First-principles data

* Au5Cu (P4/mmm): PBEsol energy of formation 0.0 eV per atom